RbNa₂Tl₃I₆ (C2/m) was studied in HSE06, where its density equals 4.907 g/cm³, its nearest-neighbor distance averaged over all atoms equals 3.371 Å, its a-axis length equals 8.556 Å, its lattice constant b equals 14.70 Å, its lattice constant c equals 8.590 Å and its ∠(a, c) of the conventional cell equals 109.4 °.
Within PBEsol, Co5CuAl4 (P4/mmm) is found to have a density of 6.942 g/cm³, a nearest-neighbor distance averaged over all atoms of 2.425 Å, an a-axis length of 2.822 Å, a lattice constant c of 14.00 Å and an average distance from the Co site to its first coordination shell of 2.525 Å.
Within r2SCAN, MgGeF6 (P-31c) is found to have a density of 3.892 g/cm³, a nearest-neighbor distance averaged over all atoms of 1.829 Å, an a-axis length of 4.816 Å, a lattice constant c of 8.960 Å and a Ge-site bond length averaged over the 6 nearest neighbours of 1.806 Å.
Measurements on unstrained HfSiO4 (tetragonal, I41/amd) find a density of 7 g/cm³ (298 K). HfSiO₄ (F-43m) (-2.4% uniaxial strain parallel to [110]) was studied in r2SCAN, where its density equals 3.281 g/cm³, its nearest-neighbor distance averaged over all atoms equals 1.667 Å, its d_min(Hf–first shell) equals 1.921 Å, its distance from Hf to its farthest first-shell neighbor equals 1.934 Å and its average lateral strain equals 0.939 %.
CsK₂MnSe₄ (I-42m) was studied in HSE06, where its density equals 3.190 g/cm³, its nearest-neighbor distance averaged over all atoms equals 2.701 Å, its a-axis length equals 8.180 Å, its lattice constant c equals 9.056 Å and its average distance from the Se site to its first coordination shell equals 2.280 Å.
Within r2SCAN, Tl₂Cu₂SnSe₄ (C2/m) is found to have a density of 7.395 g/cm³, a nearest-neighbor distance averaged over all atoms of 2.691 Å, an a-axis length of 15.01 Å, a lattice constant b of 3.995 Å, a lattice constant c of 7.813 Å and a ∠(a, c) of the conventional cell of 111.5 °.
LuNiP₂ (P4/nmm) was studied in r2SCAN, where its density equals 7.899 g/cm³, its nearest-neighbor distance averaged over all atoms equals 2.475 Å, its a-axis length equals 3.682 Å, its lattice constant c equals 9.169 Å and its Ni-site bond length averaged over the 8 nearest neighbours equals 2.423 Å.
Experimentally, CdSnAs2 (I-42d) has a density of 5.66 g/cm³ (298 K, pycnometry). Within r2SCAN, CdSnAs2 (Pmn21) is found to have a density of 5.516 g/cm³ and a nearest-neighbor distance averaged over all atoms of 2.592 Å.
Within r2SCAN, Ta₄V₃W (P4/mmm) is found to have a density of 13.71 g/cm³, a nearest-neighbor distance averaged over all atoms of 2.748 Å, an a-axis length of 3.183 Å, a lattice constant c of 12.68 Å and a V-site bond length averaged over the 8 nearest neighbours of 2.744 Å.
CeIrSn₃ (I4mm) was studied in PBEsol, where its density equals 9.404 g/cm³, its nearest-neighbor distance averaged over all atoms equals 2.722 Å, its a-axis length equals 4.731 Å, its lattice constant c equals 10.86 Å and its average distance from the Sn site to its first coordination shell equals 2.770 Å.
Li₃RhO₄ (I4/mmm) was studied in r2SCAN, where its density equals 3.825 g/cm³, its nearest-neighbor distance averaged over all atoms equals 1.985 Å, its a-axis length equals 5.321 Å, its lattice constant c equals 5.755 Å and its average distance from the Li site to its first coordination shell equals 2.279 Å.
Sc₉Al₃SO₂ (P-3m1) was studied in r2SCAN, where its density equals 3.341 g/cm³, its nearest-neighbor distance averaged over all atoms equals 2.396 Å, its a-axis length equals 6.363 Å, its lattice constant c equals 7.791 Å and its Sc-site bond length averaged over the 2 nearest neighbours equals 2.251 Å.
NiCo₂ (Fd-3m) was studied in PBEsol, where its density equals 8.884 g/cm³, its nearest-neighbor distance averaged over all atoms equals 2.399 Å, its a-axis length equals 6.415 Å and its Ni-site bond length averaged over the 16 nearest neighbours equals 2.689 Å.
Fe₅Ge (P4/mmm) was studied in r2SCAN, where its density equals 8.017 g/cm³, its nearest-neighbor distance averaged over all atoms equals 2.507 Å, its a-axis length equals 3.019 Å, its lattice constant c equals 7.996 Å and its Ge-site bond length averaged over the 8 nearest neighbours equals 2.524 Å.
Within PBEsol, ordered AgGaSe₀.₅Te₁.₅ (Fmm2) is found to have a density of 7.063 g/cm³, a nearest-neighbor distance averaged over all atoms of 2.658 Å, an a-axis length of 6.433 Å, a lattice constant b of 11.45 Å, a lattice constant c of 10.43 Å and an Ag-site bond length averaged over the 10 nearest neighbours of 3.249 Å.
Within r2SCAN, Ru₃Ni₃Ge₂Si₂ (Cm) is found to have a density of 8.236 g/cm³, a nearest-neighbor distance averaged over all atoms of 2.357 Å, an a-axis length of 12.40 Å, a lattice constant b of 3.838 Å, a lattice constant c of 6.922 Å and a ∠(a, c) of the conventional cell of 123.5 °.
WHfSSe₂Te (P3m1) was studied in rev-vdW-DF2, where its density equals 8.159 g/cm³, its nearest-neighbor distance averaged over all atoms equals 2.632 Å, its a-axis length equals 3.497 Å, its lattice constant c equals 26.13 Å and its Hf-site bond length averaged over the 6 nearest neighbours equals 2.606 Å.
Within PBEsol, NiAgPd₂Sn₂ (P3m1) is found to have a density of 10.55 g/cm³, a nearest-neighbor distance averaged over all atoms of 2.649 Å, an a-axis length of 4.466 Å, a lattice constant c of 5.620 Å and a Sn-site bond length averaged over the 14 nearest neighbours of 2.984 Å.
Within r2SCAN, Ga₃Al₅N₇As (P3m1) is found to have a density of 4.325 g/cm³, a nearest-neighbor distance averaged over all atoms of 1.932 Å, an a-axis length of 3.107 Å, a lattice constant c of 23.74 Å and an As-site bond length averaged over the 4 nearest neighbours of 2.954 Å.
Experimentally, Cu2CdSnSe4 (tetragonal, I-42m) has a density of 5.75 g/cm³ (experimental). Cu₂CdSnSe₄ (Aem2) was studied in r2SCAN, where its density equals 5.642 g/cm³, its nearest-neighbor distance averaged over all atoms equals 2.444 Å, its a-axis length equals 8.264 Å, its lattice constant b equals 8.304 Å and its lattice constant c equals 11.56 Å.
When Cd3N2 (Ia-3) is measured, the density is 7.67 g/cm³. Within r2SCAN, Cd₃N₂ (R-3c) is found to have a density of 7.687 g/cm³, a nearest-neighbor distance averaged over all atoms of 2.264 Å, an a-axis length of 5.846 Å, a lattice constant c of 15.99 Å and a Cd-site bond length averaged over the 4 nearest neighbours of 2.355 Å.
Rb₃SiH₇ (P4/mbm) was studied in r2SCAN, where its density equals 2.779 g/cm³, its nearest-neighbor distance averaged over all atoms equals 2.064 Å, its a-axis length equals 7.771 Å, its lattice constant c equals 5.771 Å and its average distance from the Rb site to its first coordination shell equals 2.901 Å.
Within r2SCAN, HfTaNbN₃ (P3m1) is found to have a density of 12.48 g/cm³, a nearest-neighbor distance averaged over all atoms of 2.205 Å, an a-axis length of 3.136 Å, a lattice constant c of 7.724 Å and a Hf-site bond length averaged over the 6 nearest neighbours of 2.220 Å.
Ni7Mg (Fm-3m) was studied in PBEsol, where its density equals 8.290 g/cm³, its nearest-neighbor distance averaged over all atoms equals 2.488 Å, its a-axis length equals 7.038 Å and its Mg-site bond length averaged over the 12 nearest neighbours equals 2.488 Å.
Within r2SCAN+D3(BJ), Hf₂TiS₅Se (P3m1) is found to have a density of 5.496 g/cm³, a nearest-neighbor distance averaged over all atoms of 2.513 Å, an a-axis length of 3.579 Å, a lattice constant c of 17.54 Å and a Ti-site bond length averaged over the 6 nearest neighbours of 2.459 Å.
CaAl2As2 (P63/mmc) was studied in r2SCAN, where its density equals 3.483 g/cm³, its nearest-neighbor distance averaged over all atoms equals 2.613 Å, its a-axis length equals 3.966 Å, its lattice constant c equals 17.07 Å and its Al-site bond length averaged over the 4 nearest neighbours equals 2.531 Å.
Cr₄VN₃ (P6₃/mmc) was studied in r2SCAN (remark: doubtful), where its density equals 5.929 g/cm³, its nearest-neighbor distance averaged over all atoms equals 2.129 Å, its a-axis length equals 2.913 Å, its lattice constant c equals 22.94 Å and its V-site bond length averaged over the 12 nearest neighbours equals 2.819 Å.
K2ZrPoO6 (Fm-3m) was studied in r2SCAN, where its density equals 5.625 g/cm³, its nearest-neighbor distance averaged over all atoms equals 2.216 Å, its a-axis length equals 8.244 Å and its Zr-site bond length averaged over the 6 nearest neighbours equals 2.086 Å.
MnCo₇ (Fm-3m) ((110)-plane biaxial strain: +1%) was studied in PBEsol, where its density equals 9.096 g/cm³, its nearest-neighbor distance averaged over all atoms equals 2.447 Å, its d_min(Mn–first shell) equals 2.447 Å, its distance from Mn to its farthest first-shell neighbor equals 2.483 Å and its perpendicular strain ε⊥ along the (110) normal equals -0.481 %.
BaGa₆ (Cmcm) was studied in r2SCAN, where its density equals 6.000 g/cm³, its nearest-neighbor distance averaged over all atoms equals 2.710 Å, its a-axis length equals 4.429 Å, its lattice constant b equals 11.55 Å, its lattice constant c equals 12.02 Å and its Ga-site bond length averaged over the 4 nearest neighbours equals 2.628 Å.
TaV₂WTe₈ (Imm2) was studied in rVV10, where its density equals 7.654 g/cm³, its nearest-neighbor distance averaged over all atoms equals 2.761 Å, its a-axis length equals 3.680 Å, its lattice constant b equals 27.56 Å, its lattice constant c equals 6.363 Å and its V-site bond length averaged over the 6 nearest neighbours equals 2.744 Å.
Within r2SCAN, Ti₂Cr₃ (I4/mmm) is found to have a density of 6.298 g/cm³, a nearest-neighbor distance averaged over all atoms of 2.505 Å, an a-axis length of 2.950 Å, a lattice constant c of 15.25 Å and a Ti-site bond length averaged over the 14 nearest neighbours of 2.772 Å.